Computed values

Calculations on AuGeInS2Se2 (space group C2) (+1.6% uniaxial strain along [100]) with PBEsol0 yield a calculated smallest direct gap of 2.318 eV.
With rVV10, we obtain for C10H10F4N2Pt (space group C2/m) a mean distance from the F site to its 5 nearest neighbours of 2.177 Å.
Calculations on PtCu3 (space group Pmm2) (-3% uniaxial strain along [010]) with optB88-vdW yield a density of states within about 0.2 eV of the Fermi level of 0.308 states/eV per atom and a mean Fermi velocity of 6.545 10⁵ m/s.
Calculations on PPt2 (space group P4/mmm) with HSE06 yield a density of states within about 0.4 eV of the Fermi level of 0.290 states/eV per atom.
With PBEsol, we obtain for Co2Ni5Sn (space group I4/mmm) a net moment of 0.63 μB per atom.
Calculations on Ag3CuHg2S8Si2 (space group P1) (at 0.5 GPa) with BEEF-vdW yield a hole mass (harmonic mean over directions) of 0.726 m_e.
With HSE06, we obtain for Al4CoNi2Ta (space group P4/mmm) a net moment of 0.18 μB per atom.
Calculations on Co3CrS4 (space group P-43m) (+2% biaxial strain in the (001) plane, other dimensions held) with r2SCAN yield a calculated band gap of 0.00 eV.
With r2SCAN, we obtain for cadmium aluminate (space group P21/m) (+1% biaxial strain in the (001) plane) a mean electron mass of 0.38 electron masses.
With PBEsol, we obtain for Ag8Al (space group C2/m) (remark: doubtful) a mean distance to the nearest neighbour of 2.812 Å, a lattice constant a of 9.431 Å, a lattice constant b of 8.546 Å and a mean distance from the Ag site to its 12 nearest neighbours of 2.860 Å.
With PBEsol, we obtain for CoRu (space group R-3m) (at 9 GPa) a volume of 11.5 Å³ per atom.
With AM05, we obtain for Al2Ru (space group Fddd) (+3.6% uniaxial strain along [010], other dimensions held) an energy relative to the unstrained cell of 17.16 meV/atom and a uniaxial stress, positive in tension of 10.62 GPa.
With PET-MAD-S 1.6 (machine-learned potential), we obtain for C2N2TaW3 (space group Cm) a volume of 10.5 Å³ per atom.
Calculations on Ag2Nb (space group Immm) (on the lattice of NbPd2) with PET-OMat-S (machine-learned potential) yield a shear modulus (Hill average) of 61.34 GPa, a Young's modulus (Hill average) of 168.0 GPa, a Poisson's ratio (Hill average) of 0.370, a longitudinal speed of sound in a polycrystal of 5.268 km/s, a transverse speed of sound in a polycrystal of 2.396 km/s and an elastic Debye temperature of 319.2 K.
With r2SCAN, we obtain for Cd3Zn5S4Se4 (space group P3m1) a mean electron mass of 0.15 electron masses.
With r2SCAN, we obtain for Mg2Sn5S5Se2 (space group R3m) (-1.6% biaxial strain in the (10-10) plane) a volume of 23.0 Å³ per atom.
Calculations on C14H8Hg2I4S6 (space group P-1) (+1.5% biaxial strain in the (001) plane) with rVV10 yield a mean electron mass of 2.00 electron masses.
With HSE06, we obtain for Li2MnGeSe4 (space group I-42m) a volume of 24.0 Å³ per atom.
With PBEsol, we obtain for As2CdFr2Zn (space group P-6m2) a volume of 33.0 Å³ per atom.
Calculations on rhombohedral double perovskite Ba2BiO6Ta with PBEsol yield a median energy of the optical transitions of 6.404 eV.
With PBEsol, we obtain for Y4SiPTe2 (space group Imma) a bulk modulus of 73 GPa.
With PBEsol, we obtain for Br4CuIn (space group I-4) a calculated smallest direct gap of 1.119 eV.
With HSE06+D3, we obtain for CCl3F3Si (space group C2/m) (at 1.5 GPa) (remark: doubtful: two programs disagree under rVV10) a change in volume of -13.59 %.
With vdW-DF2, we obtain for Ba2H3N3Sr4 (space group C2/m) (+0.5% biaxial strain in the (010) plane) a mean electron mass of 0.58 electron masses.
Calculations on F6FeMg (space group R-3) with r2SCAN yield an energy of formation of -2.78 eV per atom.
Calculations on Cd4AtI7 (space group Cm) with r2SCAN (remark: doubtful: it includes the strain energy of another functional's geometry) yield an energy of formation of -0.87 eV per atom.
With PBEsol, we obtain for Fe7V6 (space group R-3m) (remark: doubtful) a volume of 11.5 Å³ per atom.
Calculations on CoIrNb2Pt8 (space group P-4m2) with OFR2 (remark: doubtful) yield a density of states within about 0.4 eV of the Fermi level of 0.642 states/eV per atom and a spin polarisation near the Fermi level of -14.77 %.
Calculations on CrO10Si4Zn (space group P4/ncc) with PBEsol yield a net moment of 0.25 μB per atom.
Calculations on Ag4Ge (space group P4/nbm) with r2SCAN yield a calculated band gap of 0.00 eV. When Ag4Ge (phase not stated) is measured, the band gap is 0 eV (a metal, no gap).
Calculations on Heusler FeCo2Ge (space group Fm-3m) (-3% biaxial strain in the (110) plane) with r2SCAN yield a density of 9.181 g/cm³, a mean distance to the nearest neighbour of 2.395 Å, a shortest distance from Fe to its first shell of neighbours of 2.396 Å, a longest distance from Fe to its first shell of neighbours of 2.480 Å and a strain normal to the (110) plane of 2.153 %.
With PBEsol, we obtain for IO6PtRb (space group P312) (on the lattice of KPtO6I) a bulk modulus of 75 GPa.